First-principles data

Compound & Space group & Case & Method & Remark & Result \\
\hline
WS$_{2}$ (2H polytype, P63/mmc) containing 7.7×10²⁰ V atoms per cm³ on 4.17% of its W lattice sites & - & bulk layered crystal, periodic array of neutral dopants, at the undoped r2SCAN+rVV10 lattice, no spin-orbit coupling & r²SCAN on r²SCAN+rVV10 geometries & the same calculation in HSE06 missed its lab check & theoretical change in E$_{g}$ on adding as many holes to the undoped host in jellium 0.009 eV; m*$_{opt}$ (undoped host + jellium, same hole concentration) 0.794 mₑ; unscreened Drude plasma frequency of the pure host with equivalent jellium-compensated hole doping 1.15 eV \\
monoclinic hafnium dioxide & - & point defect V$_{\mathrm{Hf}}$, net spin 1 μB at charge -1 and 0 μB at charge -2, in a metastable form at charge -1 & r²SCAN & one charge is never the lowest (negative U) & total mass-weighted distortion ΔQ (-1/-2) 4.19 amu^½ Å; largest shift in atomic position between the relaxed -1 and -2 charge states 0.36 Å \\
amorphous Si3N4 with 4.3 NH2 and 4.3 NH per nm² & - & bis(ethylcyclopentadienyl)ruthenium adsorbed on a full inhibitor layer of trichloro(propyl)silane (bound by Si(nPr)Cl3 + H* → SiC3H7Cl2* + HCl; 2.6 per nm²), 1.16 nm² cell & HSE06-D3(BJ)//r²SCAN+rVV10 & not checked against measurements; one patch of a glass that a learned potential made; the slab has a lower form & E$_{ads}$ of the molecule (negative = bound) -0.90 eV \\
wurtzite MgO with 4 Be for Mg in 16 formula units & - & lowest arrangement found, stress-free, space group Pmc21 & r²SCAN+rVV10 & not checked against measurements; the wurtzite cell's phonons weren't tested & smallest of the lattice parameters a, b and c 3.235 Å; length of the intermediate cell axis 3.307 Å; lattice constant along the longest crystallographic axis 4.299 Å; cell volume divided by the number of formula units 19.76 Å3; greatest distance of any atom from its ideal site 0.39 Å \\
nickel monoaluminide & Pm-3m & substitutional Zr on the Al sublattice at an anti-phase boundary on (112), with a shift of 1/2[11-1] & r²SCAN & - & Q$_{Bader}$(Zr), site nearest the fault plane 1.37 e; nearest-neighbour distance of Zr at the site closest to the fault plane 2.542 Å; Q$_{Bader}$(Zr), far from the fault 1.47 e; nearest-neighbor distance of Zr far from the fault 2.546 Å; relaxation volume far from the fault 10.4 Å3 \\
Σ43 (335)[1-10] symmetric tilt grain boundary in fluorite NiSi2 & - & - & GGA-PBEsol & not checked against measurements & grain boundary energy 0.886 J m-2 \\
IGZO & R3m & point defect Ti$_{\mathrm{Zn}}$, ordered model, charge +2 & r²SCAN & - & Ti displacement from the ideal lattice site 0.04 Å \\
α-quartz SiO2 & P3221 & Pt on Si's site, in its lowest form at each charge & HSEsol & the spin is unsure; not checked against measurements & relaxation volume ΔV$_{rel}$ of the +1 charge state, Fermi energy at the valence band edge -1.9 Å3; charge-state +1 relaxation volume, Fermi level pinned to the conduction band edge 14.8 Å3 \\
H2 Li2 Pt1 & Immm & r2SCAN structure, axes a < b < c & HSE & - & G/A (ballistic) across (001) 0.0627 ×10¹⁵ S/m²; G/A (ballistic) across (100) 0.354 ×10¹⁵ S/m²; G/A (ballistic) across (010) 0.268 ×10¹⁵ S/m²; G/A (ballistic) across (110) 0.361 ×10¹⁵ S/m²; G/A (ballistic) across (101) 0.339 ×10¹⁵ S/m²; G/A (ballistic) across (011) 0.256 ×10¹⁵ S/m² \\
free-standing θ-Al$_{2}$O$_{3}$(010) slab (C2/m) with 12 cation layers & - & indexed on a 11.8 × 2.9 × 5.6 Å cell, bare & r²SCAN+rVV10 & not checked against measurements & ⟨q$_{Bader}$⟩ of cations in cation layer 1 (numbered from the higher-E$_{vac}$ side) 2.48 e; ⟨q$_{Bader}$⟩ of cations in cation layer 2 (numbered from the higher-E$_{vac}$ side) 2.49 e; ⟨q$_{Bader}$⟩ of cations in cation layer 3 (numbered from the higher-E$_{vac}$ side) 2.51 e; ⟨q$_{Bader}$⟩ of cations in cation layer 4 (numbered from the higher-E$_{vac}$ side) 2.50 e; ⟨q$_{Bader}$⟩ of cations in cation layer 5 (numbered from the higher-E$_{vac}$ side) 2.50 e; ⟨q$_{Bader}$⟩ of cations in cation layer 6 (numbered from the higher-E$_{vac}$ side) 2.50 e \\
second transition state in the aqueous cleavage of the Si-N bond of Si(OH)2-NH in the ring Si(OH)2NH(SiH2NH)2 (a cluster model of silicon nitride) by OH⁻ & - & 3 further explicit waters, etchant at 1 mol/L, associative path; at this point: Si-N breaks and 2 H transfers & B3LYP-D4/C-PCM & - & length of the Si–N bond to the leaving group 1.964 Å; magnitude of the imaginary wavenumber 1084 cm-1 \\
scandium trialuminide & Pm-3m & 0.2 at.% excess Sc & PBEsol + transition-state theory with r²SCAN vibrations & the same calculation in r2SCAN missed its lab check on diffusion in compounds; a lower path may exist & local Arrhenius slope at 300 °C, as an activation energy, of the net-transport (not tracer) diffusivity of Al 1.85 eV; base-10 logarithm of the net-transport diffusion coefficient of aluminum, as distinct from its tracer value, in cm²/s at 100 °C -27.5; base-10 logarithm of the net-transport diffusion coefficient of aluminum, as distinct from its tracer value, in cm²/s at 300 °C -18.8; base-10 logarithm of the net-transport diffusion coefficient of aluminum, as distinct from its tracer value, in cm²/s at 400 °C -16.3 \\